Calculated properties

When Ti6MoCo5 [Immm] is calculated with mBEEF, the mean density of states in a window of roughly ±0.4 eV centred on EF is 0.560 states/eV per atom, the electron spin polarization in an energy window around EF is 47.46 % and the largest atomic spin magnetic moment is 1.351 μB.
When TaWNb2Si4P4 [I4mm] is calculated with vdW-DF2, the mean density of states in a window of roughly ±0.4 eV centred on EF is 0.269 states/eV per atom.
We ran r²SCAN on W3Ti2Si2C7 [R3m, #160] (-2% uniaxial strain along [0001]) and found that its mean density of states in a window of roughly ±0.4 eV centred on EF is 0.363 states/eV per atom, its energy relative to the unstrained structure is 3.984 meV atom⁻¹ and its applied uniaxial stress (σ > 0 for tension) is -5.337 GPa.
When USbBi [P4/nmm, #129] is calculated with LDA (VWN), the mean density of states in a window of roughly ±0.4 eV centred on EF is 2.324 states/eV per atom and the largest atomic spin magnetic moment is 1.944 μB.
We ran r²SCAN on BaSrHgGe [P4/nmm] and found that its mean density of states in a window of roughly ±0.4 eV centred on EF is 0.533 states/eV per atom and its total energy with respect to the F-43m-ordered phase is 85.52 meV atom⁻¹.
We ran r²SCAN on Mo4Cu3O12 [Im-3] and found that its mean density of states in a window of roughly ±0.4 eV centred on EF is 0.312 states/eV per atom.
When TiWRu3Co2Ni [I2_12_12_1, #24] (at 8 GPa) is calculated with SCAN, the mean density of states in a window of roughly ±0.4 eV centred on EF is 0.869 states/eV per atom.
We ran HSE06 on FeCo9Pt2 [P3m1, #156] (+1% biaxial strain in the (11-20) plane) (remark: doubtful: the cells may be in different spin or electronic states, so their differences needn't come from the stated change) and found that its mean density of states in a window of roughly ±0.4 eV centred on EF is 0.292 states/eV per atom, its electron spin polarization in an energy window around EF is -21.54 % and its largest atomic spin magnetic moment is 3.152 μB.
We ran r²SCAN on Ag12CuAu [Cmmm, #65] (+1% uniaxial strain along [100], other dimensions held) and found that its mean density of states in a window of roughly ±0.4 eV centred on EF is 0.254 states/eV per atom.
We ran WC on W2Re2S5Te3 [P3m1] and found that its mean density of states in a window of roughly ±0.4 eV centred on EF is 0.355 states/eV per atom.
We ran r²SCAN on WAs [Cmcm] (-3% biaxial strain in the (001) plane) and found that its mean density of states in a window of roughly ±0.4 eV centred on EF is 0.558 states/eV per atom, its energy relative to the unstrained structure is 28.49 meV atom⁻¹ and its average in-plane normal stress (+ tensile, − compressive) is -9.017 GPa.
We ran r²SCAN on InGa6N4As3 [R3m, #160] and found that its mean density of states in a window of roughly ±0.4 eV centred on EF is 0.090 states/eV per atom.
We ran HSE12s on Gd3AlO [P-4m2, #115] and found that its mean density of states in a window of roughly ±0.4 eV centred on EF is 0.463 states/eV per atom and its largest atomic spin magnetic moment is 7.133 μB.
We ran r2SCAN+rVV10 on Pt4ZrSTe9 [Cm, #8] and found that its mean density of states in a window of roughly ±0.4 eV centred on EF is 0.245 states/eV per atom.
We ran PBEsol on platinum(II,IV) oxide [Pm-3n, #223] (-1.5% uniaxial strain along [001], other dimensions held) (remark: doubtful) and found that its mean density of states in a window of roughly ±0.4 eV centred on EF is 0.645 states/eV per atom.
When W2Fe6SiGe3 [I4mm, #107] (+2.4% biaxial strain in the (001) plane) is calculated with vdW-DF-cx, the mean density of states in a window of roughly ±0.4 eV centred on EF is 0.706 states/eV per atom.